Simulation summary

Task: estimate the MEAM (force field) result for the (0001) surface of hcp silver in P63/mmc (7.2 Å thick film).
Answer: surface energy 0.82 J m⁻²
Experiment gives Ag (Fm-3m) a mean surface energy of 1.14 J/m² (crystal-vapour).

Q: What does r²SCAN give for the (111) surface of L12 FeNi3 (4.0 Å thick film) (remark: doubtful: it includes the strain energy of another functional's geometry)?
A: The surface energy is 2.26 J m⁻².

Q: What does MACE-MPA-0 (machine-learned potential) give for the (11-20) surface of ordered PbS0.5Se0.5 in P3m1 (10.1 Å thick film)?
A: The surface energy is 0.10 J m⁻².

Q: What does PBE give for the (11-20) surface of CoCu in R-3m (7.5 Å thick film)?
A: The surface energy is 1.96 J m⁻².

Q: What does r²SCAN give for the (010) surface of SnGe2SeTe2 in Cm (6.3 Å thick film) (remark: doubtful: it includes the strain energy of another functional's geometry)?
A: The surface energy is 0.32 J m⁻².

Q: What does PBE give for the (001) surface of rocksalt sodium bromide in Fm-3m (14.8 Å thick film) (remark: doubtful: it includes the strain energy of another functional's geometry)?
A: The surface energy is 0.11 J m⁻².
In experiments on the (001) surface of NaBr (Fm-3m), the surface energy is 0.178 J/m² ((001) face, extrapolated to 0 K, cleavage or contact angle).

Q: What does PBE give for the (010) surface of SrCl2 (strontium chloride) in Pnnm (6.6 Å thick film) (remark: doubtful: it includes the strain energy of another functional's geometry)?
A: The surface energy is 0.23 J m⁻².

Task: estimate the PBEsol result for the (010) surface of ordered Ga0.25Al0.75N in Cm (4.7 Å thick film).
Answer: surface energy 2.37 J m⁻²